compound  symmetry  system  functional  remark  principal ¹⁷⁷Hf hyperfine value (smallest in size) [MHz]  principal ¹⁷⁷Hf hyperfine value (middle in size) [MHz]  principal ¹⁷⁷Hf hyperfine value (largest in size) [MHz]
monoclinic hafnium oxide  P21/c  substitutional Lu impurity at the Hf site (Lu_{Hf}), charge 0, spin 1/2, about C1 symmetry, nucleus: Hf with 7 O at 2.04 to 2.22 Å, 2.21 Å from the atom with the most spin  HSE06 hybrid DFT  a lower, rearranged state exists; the isotropic part lacks core polarization  -13.6  -14.5  -16.1
ordered Hf0.5Zr0.5O2  Pc  substitutional Mg impurity at the Hf site adjacent to a substitutional N impurity at the O site (Mg_{Hf}–N_{O}), polar orthorhombic phase, Hf and Zr in alternate (001) planes, charge +2, spin 1/2, on the O site with 2 Hf and 1 Zr at a mean 2.11 Å, about C1 symmetry, nucleus: Hf with 6 O at 2.06 to 2.24 Å and 1 N at 2.31 Å, 2.31 Å from the atom with the most spin  HSE06 hybrid DFT  the isotropic part lacks core polarization  -6.47  -8.63  -9.88